DFT results

| crystal | space group | case | theory | remark | result |
|---|---|---|---|---|---|
| zirconium copper germanide (ZrCuGe) | Pnma, #62 | after r2SCAN structural relaxation, unit cell with b < a < c | LAK + Boltzmann transport with a constant mean free path | the same calculation in r2SCAN missed its lab check | ordinary Hall effect (OHE) coefficient in a weak a-axis magnetic field at 295 K (negative for electrons) 3.48 ×10⁻¹⁰ m³/C; ordinary low-field Hall coefficient RH for B ∥ b at 295 K (negative for electrons) 3.69 ×10⁻¹⁰ m³/C; normal Hall coefficient at 295 K in a weak magnetic field parallel to c (negative for n-type conduction) 0.897 ×10⁻¹⁰ m³/C; orientationally averaged weak-field ordinary Hall coefficient at 295 K 2.69 ×10⁻¹⁰ m³/C |
| body-centered cubic Ta | - | after r2SCAN structural relaxation | r2SCAN + Boltzmann transport with a constant relaxation time | this method missed its lab check on Hall coefficients for a constant mean free path | ordinary low-field Hall coefficient RH at 295 K (negative for electrons) 0.768 ×10⁻¹⁰ m³/C |
| nickel tin phosphide (Ni2SnP) | Pnma, #62 | crystal structure from r²SCAN, cell edges b, c, a in order of increasing length | r2SCAN with spin–orbit coupling + Boltzmann transport with a constant relaxation time | the same calculation in r2SCAN missed its lab check on Hall coefficients for a constant mean free path; so anisotropic that a polycrystal's value can lie far from the mean | ordinary Hall effect (OHE) coefficient in a weak a-axis magnetic field at 295 K (negative for electrons) 3.28 ×10⁻¹⁰ m³/C; ordinary low-field Hall coefficient RH for B ∥ b at 295 K (negative for electrons) 0.074 ×10⁻¹⁰ m³/C; normal Hall coefficient at 295 K in a weak magnetic field parallel to c (negative for n-type conduction) 2.35 ×10⁻¹⁰ m³/C; orientationally averaged weak-field ordinary Hall coefficient at 295 K 1.90 ×10⁻¹⁰ m³/C |
| intermetallic Ca7Ni4Sn13 | P4/m, #83 | after r2SCAN structural relaxation | LAK + Boltzmann transport with a constant mean free path | the same calculation in r2SCAN missed its lab check; so anisotropic that a polycrystal's value can lie far from the mean | ordinary Hall effect (OHE) coefficient in a weak a-axis magnetic field at 295 K (negative for electrons) 3.59 ×10⁻¹⁰ m³/C; normal Hall coefficient at 295 K in a weak magnetic field parallel to c (negative for n-type conduction) 27.4 ×10⁻¹⁰ m³/C; orientationally averaged weak-field ordinary Hall coefficient at 295 K 11.5 ×10⁻¹⁰ m³/C |
| intermetallic Zr2Ga3 | Fdd2, #43 | after r2SCAN structural relaxation, unit cell with c < a < b | HSE06 + Boltzmann transport with a constant mean free path | the same calculation in r2SCAN missed its lab check | ordinary Hall effect (OHE) coefficient in a weak a-axis magnetic field at 295 K (negative for electrons) 3.47 ×10⁻¹⁰ m³/C; ordinary low-field Hall coefficient RH for B ∥ b at 295 K (negative for electrons) 1.48 ×10⁻¹⁰ m³/C; normal Hall coefficient at 295 K in a weak magnetic field parallel to c (negative for n-type conduction) 9.07 ×10⁻¹⁰ m³/C; orientationally averaged weak-field ordinary Hall coefficient at 295 K 4.67 ×10⁻¹⁰ m³/C |
| tungsten osmium boride (W2OsB2) | Pnnm, #58 | after r2SCAN structural relaxation, unit cell with c < a < b | LAK + Boltzmann transport with a constant mean free path | the same calculation in r2SCAN missed its lab check; the mean Hall coefficient's sign depends on the scattering that is assumed | ordinary Hall effect (OHE) coefficient in a weak a-axis magnetic field at 295 K (negative for electrons) -0.411 ×10⁻¹⁰ m³/C; ordinary low-field Hall coefficient RH for B ∥ b at 295 K (negative for electrons) 0.433 ×10⁻¹⁰ m³/C; normal Hall coefficient at 295 K in a weak magnetic field parallel to c (negative for n-type conduction) 0.200 ×10⁻¹⁰ m³/C; orientationally averaged weak-field ordinary Hall coefficient at 295 K 0.074 ×10⁻¹⁰ m³/C |
| intermetallic LaNiIn4 | Cmcm, #63 | r2SCAN-relaxed structure, a < c < b | r2SCAN + Boltzmann transport with a constant relaxation time | this method missed its lab check on Hall coefficients for a constant mean free path; a component's sign depends on the scattering that is assumed | ordinary Hall effect (OHE) coefficient in a weak a-axis magnetic field at 295 K (negative for electrons) 0.799 ×10⁻¹⁰ m³/C; ordinary low-field Hall coefficient RH for B ∥ b at 295 K (negative for electrons) 2.29 ×10⁻¹⁰ m³/C; normal Hall coefficient at 295 K in a weak magnetic field parallel to c (negative for n-type conduction) 2.12 ×10⁻¹⁰ m³/C; orientationally averaged weak-field ordinary Hall coefficient at 295 K 1.73 ×10⁻¹⁰ m³/C |
| hexagonal YSi2 | - | after r2SCAN structural relaxation | LAK + Boltzmann transport with a constant mean free path | the same calculation in r2SCAN missed its lab check; the lattice has imaginary phonons at 295 K in one or more functionals; the mean Hall coefficient's sign depends on the scattering that is assumed | ordinary Hall effect (OHE) coefficient in a weak a-axis magnetic field at 295 K (negative for electrons) 0.015 ×10⁻¹⁰ m³/C; normal Hall coefficient at 295 K in a weak magnetic field parallel to c (negative for n-type conduction) 1.26 ×10⁻¹⁰ m³/C; orientationally averaged weak-field ordinary Hall coefficient at 295 K 0.431 ×10⁻¹⁰ m³/C |